Calculations on orthorhombic AmK4P2S8 (space group Ibam, no. 72) with r2SCAN+rVV10 yield a mean Bader charge on potassium atoms of 0.83 e, a mean Bader charge on americium atoms of 1.49 e, a mean Bader charge on phosphorus atoms of 1.59 e and a mean Bader charge on sulfur atoms of -1.00 e. Calculations on tetragonal Cu6PtNi (space group P4/mmm, no. 123) with r2SCAN yield a mean Bader charge on nickel atoms of -0.06 e, a mean Bader charge on platinum atoms of -0.69 e and a mean Bader charge on copper atoms of 0.13 e. With r2SCAN+rVV10, we obtain for tetragonal ordered In3.75Ga0.25Bi (space group P4/mmm, no. 123) a mean Bader charge on indium atoms of 0.09 e, a mean Bader charge on gallium atoms of -0.10 e and a mean Bader charge on bismuth atoms of -0.30 e. Calculations on monoclinic NaAl2O6P (space group C2/c, no. 15) with r2SCAN yield a mean Bader charge on sodium atoms of 0.90 e, a mean Bader charge on aluminum atoms of 2.59 e, a mean Bader charge on phosphorus atoms of 3.91 e and a mean Bader charge on oxygen atoms of -1.67 e. With r2SCAN, we obtain for triclinic Bi3B6O14 (space group P1, no. 1) a mean Bader charge on bismuth atoms of 2.11 e, a mean Bader charge on boron atoms of 2.43 e and a mean Bader charge on oxygen atoms of -1.49 e. Calculations on tetragonal AlMoNb14 (space group P4/mmm, no. 123) with r2SCAN yield a mean Bader charge on niobium atoms of 0.07 e, a mean Bader charge on molybdenum atoms of -0.66 e and a mean Bader charge on aluminum atoms of -0.31 e. With r2SCAN, we obtain for monoclinic ScAgP2O7 (space group C2, no. 5) a mean Bader charge on silver atoms of 0.74 e, a mean Bader charge on scandium atoms of 2.23 e, a mean Bader charge on phosphorus atoms of 3.89 e and a mean Bader charge on oxygen atoms of -1.54 e. With r2SCAN, we obtain for LaNi2RuB (space group P4/mmm) a mean Bader charge on lanthanum atoms of 1.33 e, a mean Bader charge on nickel atoms of -0.18 e, a mean Bader charge on ruthenium atoms of -0.49 e and a mean Bader charge on boron atoms of -0.49 e. Calculations on trigonal SnAgNaCl6 (space group P-31c, no. 163) with r2SCAN+rVV10 yield a mean Bader charge on sodium atoms of 0.88 e, a mean Bader charge on silver atoms of 0.69 e, a mean Bader charge on tin atoms of 2.12 e and a mean Bader charge on chlorine atoms of -0.61 e. Calculations on monoclinic GaZnBa (space group C2/m, no. 12) with r2SCAN yield a mean Bader charge on barium atoms of 1.15 e, a mean Bader charge on zinc atoms of -0.49 e and a mean Bader charge on gallium atoms of -0.66 e. With r2SCAN, we obtain for tetragonal SnGe2O4 (space group P42/mbc, no. 135) a mean Bader charge on tin atoms of 2.56 e, a mean Bader charge on germanium atoms of 1.34 e and a mean Bader charge on oxygen atoms of -1.31 e. With r2SCAN, we obtain for monoclinic Zn5Rh2Sr5 (space group C2/m, no. 12) a mean Bader charge on strontium atoms of 1.29 e, a mean Bader charge on rhodium atoms of -1.38 e and a mean Bader charge on zinc atoms of -0.74 e.